According to one-shot HSE06 on r²SCAN+rVV10 orbitals and geometries, a free-standing ZrO2 slab (parent phase: tetragonal P42/nmc, orientation: (112), cation layers: 16) (bare slab, Miller indices for a 3.6 × 3.6 × 5.2 Å cell) (remark: this method missed its lab check; the k-mesh can miss a band edge) has an ionization energy from the bulk VBM averaged over both surfaces of 7.78 eV.
According to one-shot HSE06 on r²SCAN+rVV10 orbitals and geometries, a freestanding (100)-oriented antipolar Pbca HfO2 thin film with a thickness of 6 cation layers (Miller indices referred to a 10.0 × 5.2 × 5.0 Å cell, under +1.5% biaxial strain, clean surfaces) (remark: not checked against measurements; it may have no barrier to the lower form; only metastable; the k-mesh can miss a band edge) has an ionisation energy I (mean of top and bottom faces) of 8.18 eV, an electron affinity referenced to the mean vacuum level of the two surfaces of 2.79 eV and a calculated band gap (counting any surface states) of 5.39 eV.
According to HSE06 on r²SCAN+rVV10 geometries, an unsupported 6-cation-layer (001) slab cleaved from ferroelectric o-Hf0.5Zr0.5O2 (Pca21) (polar axis c, Hf and Zr in alternate planes, with 2 × (F⁻ added on the positive face and O replaced by F on the negative face) per 26 Å² cell, faces named by its polarization as cut) (remark: not checked against measurements; the film left that phase as it relaxed, and what it became depends on the search; the k-mesh can miss a band edge) has an ionization potential (IP) on the positive-polarization side of 8.39 eV, an IP on the negative side of the polarization of 8.38 eV, a χ (P⁺ surface) of 2.98 eV, an electron affinity (negative polarization face) of 2.98 eV and a calculated band gap (counting any surface states) of 5.41 eV.